Computed values

r²SCAN predicts that interstitial F in amorphous InGaZnO4 (mean over sites, Fermi level at the conduction band minimum, against ½F2) (remark: a learned potential made the glass; not checked against measurements) has a formation energy (charge -1) of -3.15 eV.
HISS gives F on O's site in amorphous In-Ga-Zn oxide (In:Ga:Zn = 1:1:2) (at an O site originally bonded to Ga at 1.90 Å, Zn at 2.08 Å, In at 2.09 Å, Zn at 2.25 Å, Fermi level at the conduction band minimum, against ½F2 and ½O2) (remark: a learned potential made the glass; not checked against measurements; one site in one model; includes a lasting rearrangement of the glass) a formation energy (charge +1) of -0.08 eV.
HSE06 (relaxed in HSE06) gives interstitial oxygen in amorphous indium gallium zinc oxide (In:Ga:Zn = 1:2:1) (at a site where it rests at charge 0 as a peroxide ion, with O bonded to Ga at 1.93 Å, Zn at 2.11 Å, and O bonded to Ga at 1.93 Å, In at 2.23 Å, Fermi level at the conduction band minimum, against ½O2) (remark: a learned potential made the glass; not checked against measurements, and a related check on crystals missed; one site in one model) a formation energy (charge 0) of 1.18 eV, a formation energy (charge -1) of 0.14 eV and a formation energy (charge -2) of -1.15 eV.
optB88-vdW//rev-vdW-DF2 predicts that c-C(CF3)CHC(CF3)OSiHO/Rh(111) (remark: the same calculation in rev-vdW-DF2 missed its lab check) has a formation energy (against HF(g), CH4(g), H2O(g), SiH4(g) and H2(g)) of 5.49 eV.
rev-vdW-DF2 gives RuH(PF3)2(ads) on Ru(0001) (remark: this method missed its lab check; a bond is so stretched that an adsorbate may be little more than its pieces; a ligand is bound by another atom than usual; some starts fell apart, so it may be short-lived) a formation energy (against Ru(s), HF(g), PH3(g) and H2(g)) of -4.98 eV.
rev-vdW-DF2 predicts that CH3C(CH3)N on Al-terminated Al3Ta(110) (remark: this method missed its lab check) has a formation energy (against CH4(g), NH3(g) and H2(g)) of 1.63 eV.
optB88-vdW//rev-vdW-DF2 predicts that CH3N(CH)CH2CN(CH)CH3 adsorbed on the Al/Co-terminated CoAl(110) surface (remark: the same calculation in rev-vdW-DF2 missed its lab check) has a formation energy (against CH4(g), NH3(g) and H2(g)) of 6.55 eV.
optB88-vdW//rev-vdW-DF2 gives CH3CH(CH3)N adsorbed on Ni/Si-terminated NiSi(111) (remark: the same calculation in rev-vdW-DF2 missed its lab check) a formation energy (against CH4(g), NH3(g) and H2(g)) of 0.95 eV.
r2SCAN+rVV10//rev-vdW-DF2 predicts that BC adsorbed on Si-terminated IrSi(011) (axes b < a < c) (remark: the same calculation in rev-vdW-DF2 missed its lab check; the surface itself rearranges) has a formation energy (against BH3(g), CH4(g) and H2(g)) of 2.11 eV.
optB88-vdW//rev-vdW-DF2 gives SiI2N(C(CH3)(NCH3))(CH3) adsorbed on Si-terminated NiSi2(111) (remark: the same calculation in rev-vdW-DF2 missed its lab check) a formation energy (against CH4(g), NH3(g), SiH4(g), HI(g) and H2(g)) of 0.75 eV.
optB88-vdW//rev-vdW-DF2 predicts that CHC adsorbed on Ir(111) precovered with 7.8 O per nm² (1.03 nm² cell) (remark: the same calculation in rev-vdW-DF2 missed its lab check on clean surfaces) has a formation energy (against CH4(g) and H2(g)) of 3.90 eV and a change in adsorption energy from the clean surface (positive if weaker) of 1.28 eV.
r2SCAN+rVV10//rev-vdW-DF2 predicts that Mo(cyclo[C(CHCH3)CHCHCHCHCH]) adspecies on the (110) surface of molybdenum (remark: the same calculation in rev-vdW-DF2 missed its lab check) has a formation energy (against Mo(s), CH4(g) and H2(g)) of 6.92 eV.
HSE06 predicts that interstitial hydrogen in amorphous indium gallium zinc oxide (In:Ga:Zn = 1:4:1) (mean over 7 sites with 2 Ga around the hydroxyl's O, Fermi level at the conduction band minimum, against ½H2) (remark: a learned potential made the glass; not checked against measurements) has a formation energy (charge +1) of -0.21 eV.
r²SCAN gives N on O's site in amorphous In-Ga oxide (In:Ga = 2:1) (at an O site originally bonded to Ga at 1.83 Å, In at 2.03 Å, In at 2.11 Å, Fermi level at the conduction band minimum, against ½N2 and ½O2) (remark: a learned potential made the glass; not checked against measurements, and a related check on crystals missed; a single hole may be bound too weakly; one site in one model) a formation energy (charge 0) of 4.71 eV.
HISS predicts that oxygen interstitial in a-In2O3 (at a site where it rests at charge 0 as a peroxide ion, with O bonded to In at 2.18 Å, In at 2.49 Å, In at 2.54 Å, and O bonded to In at 2.11 Å, In at 2.36 Å, In at 2.45 Å, Fermi level at the conduction band minimum, against ½O2) (remark: a learned potential made the glass; not checked against measurements, and a related check on crystals missed; one site in one model) has a formation energy (charge 0) of 1.02 eV and a formation energy (charge -2) of -1.89 eV.
optB88-vdW//rev-vdW-DF2 gives HCOO(ads) on Pt(111) (remark: the same calculation in rev-vdW-DF2 missed its lab check) a formation energy (against H2O(g), CH4(g) and H2(g)) of 1.59 eV.